First-principles data

Task: estimate the PBE0 result for P on the Si site complexed with P on the Si site in sinoite (Si<sub>2</sub>N<sub>2</sub>O).
Answer: pairing energy for (P<sub>Si</sub>-P<sub>Si</sub>) (q = +2) formed from P<sub>Si</sub> (q = +1) + P<sub>Si</sub> (q = +1) (energy cost of separating the pair) -0.86 eV, pairing energy for (P<sub>Si</sub>-P<sub>Si</sub>) (q = 0) formed from P<sub>Si</sub> (q = -1) + P<sub>Si</sub> (q = +1) (energy cost of separating the pair) 1.89 eV and pairing energy for (P<sub>Si</sub>-P<sub>Si</sub>) (q = -2) formed from P<sub>Si</sub> (q = -1) + P<sub>Si</sub> (q = -1) (energy cost of separating the pair) 0.28 eV

Q: What does r2SCAN+rVV10 give for rhombohedral AcHBrCl (R3m, #160)?
A: The E<sub>f</sub> is -2.02 eV atom⁻¹.

Q: What does r²SCAN give for the tetragonal MnCo<sub>5</sub>Al<sub>4</sub> (001) surface (P4/mmm, #123) (Co termination above Mn)?
A: The vacuum work function is 4.31 eV.

Q: What does r2SCAN+rVV10 with HSE06 band edges give for Te vacancy in LiAlTe2 (I-42d)?
A: The no. of unpaired electrons for defect charge +2 is 0.00, the no. of unpaired electrons for defect charge 0 is 0.00, the no. of unpaired electrons for defect charge -1 is 1 and the no. of unpaired electrons for defect charge -2 is 0.00.